{"compound": "AlB5N6", "space_group": "Amm2, #38", "system": "under 1.5 GPa", "method": "LDA", "remark": "doubtful", "hole effective mass (harmonic mean over directions) [m₀]": 1.130}
{"compound": "Mg3Cd3SeTe5", "space_group": "P3m1, #156", "system": "+2.4% (10-10) biaxial strain", "method": "PBEsol", "hole effective mass (harmonic mean over directions) [m₀]": 0.268, "strain energy [meV/atom]": 6.397, "⟨σ∥⟩ (tension positive) [GPa]": 1.359}